DFT results

tin(IV) sulfide (R-3m, rhombohedral) by LDA -> theoretical smallest direct gap 1.260 eV [experiment: SnS2 (CdI2 type (C6), P-3m1): smallest direct gap = 2.88 eV (direct transition, optical absorption)]
InRhF6 (R-3) by HSE06 -> theoretical smallest direct gap 3.852 eV, hole mass (harmonic mean over directions) 4.719 m_e
zinc bismuth oxide ZnBi2O4 (C2/m, monoclinic) by LDA -> theoretical smallest direct gap 2.028 eV
barium hexafluorostannate (Fm-3m, cubic), biaxially strained by +0.8% in the (111) plane by evGW@r2SCAN -> theoretical smallest direct gap 11.87 eV